Formula; Space group; Functional; Volume [A^3/atom]
Nb3O2Te4; C2/m; r2SCAN+rVV10; 24.4